Formula	Symmetry	System	Functional	Remark	Result
Zr3RuZn2(10-10) surface	P-3m1, No. 164	t_film = 15.9 Å	HSE06	-	computed Eg 0.00 eV
Ca3Ag3As2Sb(10-10) surface	P-62m, No. 189	t_film = 6.2 Å	r2SCAN	doubtful	E_vac − EF 2.64 eV
ordered HfSe0.5Te1.5	Pm, No. 6	nanosheet, 2L	HISS	doubtful	computed Eg 0.48 eV
CsInVCl6	P312, No. 149	neutral chlorine-site vacancy, supercell of 27 atoms	r2SCAN	not the ground state	total spin moment ms of the cell 8 Bohr magnetons; largest atomic spin magnetic moment 2.432 Bohr magnetons
Zr3TiNb2N6	P1, No. 1	neutral zirconium-site vacancy (site 3 of 3), supercell of 24 atoms	r2SCAN	-	average DOS within approximately ±0.4 eV of the Fermi level 0.285 states/eV per atom
Ca4MgAg	P4/mmm, No. 123	neutral native silver interstitial, supercell of 24 atoms	PBEsol	-	average DOS within approximately ±0.4 eV of the Fermi level 0.856 states/eV per atom
KMnF3	-	(100) slab, thickness ≈ 9 Å	HSE06	not the ground state	total magnetic moment per atom 1.00 μB per atom
La8Al2Ge	C2/m, No. 12	-	PBEsol	-	formation energy -0.28 eV/atom
Cu2ZnSiSe4	Pmn2_1, No. 31	substitutional arsenic impurity at the silicon site, substituted fraction x = 1/4	r2SCAN	-	a 7.791 Å; unit-cell parameter b 6.804 Å; lattice parameter c 6.484 Å; mean dopant-site bond length (CN = 4) 2.511 Å; lattice volume change on a per-atom basis 1.679 %
HfCrAl6	P4/mmm, No. 123	neutral chromium-on-hafnium antisite defect, 32 atoms per supercell, pure elements as reference	LDA	doubtful: it includes the strain energy of another functional's geometry	defect formation enthalpy ΔHf 1.85 eV
P2WO8	P-3m1	sheet, 2 layers	PBEsol	-	computed direct band gap 1.633 eV
Ba2MgGa3Al4	P-4m2, No. 115	neutral aluminum-site vacancy (site 2 of 3), 30 atoms per supercell, pure elements as reference	PBEsol	-	defect formation enthalpy ΔHf 1.08 eV
LaTi2AlO6	Pmc21	neutral O vacancy (site 1 of 4), 40-atom cell, from the pure elements	LDA	doubtful: it includes the strain energy of another functional's geometry	defect formation enthalpy ΔHf 5.99 eV
SnGe9Si2	P-4m2, No. 115	substitutional indium impurity at the tin site, substituted fraction x = 1/4	SCAN+rVV10	doubtful: it includes the strain energy of another functional's geometry	substitution energy E_sub 0.06 eV
Nb3AgHg	Fmm2	-	r²SCAN+SOC	-	average DOS within approximately ±0.4 eV of the Fermi level 0.563 states/eV per atom; mixing energy relative to Nb3Ag2 and Nb3Hg2 in the I4/mmm structure -26.63 meV/atom
YSc2Ir3	P4/mmm	(110) surface, 6.8 Å film	HSE06	-	E_vac − EF 4.08 eV
Ba2IrAuGe(110) surface	P4/nmm, No. 129	t_film = 8.7 Å	r2SCAN	doubtful: it includes the strain energy of another functional's geometry	specific surface energy 0.60 J/m²
CaYAgS3	C2/m, No. 12	substitutional selenium impurity at the sulfur site (next to 4 Ag and 2 Y), substituted fraction x = 1/18	HSE06	-	computed largest energy gap near the Fermi level 1.501 eV; computed E_LUMO − E_HOMO 1.501 eV
MnFe4Ni(010) surface	Amm2, No. 38	t_film = 5.7 Å	MEAM (force field)	-	specific surface energy 2.24 J/m²
MgYNiCu(110) surface	F-43m, No. 216	t_film = 4.6 Å	LDA	doubtful: it includes the strain energy of another functional's geometry	specific surface energy 1.39 J/m²
La5Cu4Zn	P4/mmm	(101) surface, 14.1 Å film	r²SCAN+rVV10	-	E_vac − EF 3.35 eV
Ta2WSi2	P4/mbm	(100) surface, 13.1 Å film	r2SCAN	-	E_vac − EF 4.52 eV
FePd5	-	(010) slab, about 11 Å thick, with platinum in place of the outermost palladium	WC	-	spin polarization near EF -17.10 %; largest atomic spin magnetic moment 3.274 Bohr magnetons
V8Cr(101) surface	I4/mmm, No. 139	t_film = 11.1 Å	r2SCAN	-	E_vac − EF 3.80 eV